crystal, space group, functional, remark, result
RhNiAgAl3, #38, BEEF-vdW, -, E_f -0.53 eV/atom
Cu2SiSe3, #9, DFT-PBEsol, -, bulk modulus 75 GPa
ZrPd5Ga, P4/mmm, DFT-PBEsol, without LO-TO splitting, highest phonon wavenumber at q = 0 (without LO–TO splitting) 252 cm⁻¹
Pt3S3TeSe2, #8, r2SCAN-L, -, theoretical band gap 0.00 eV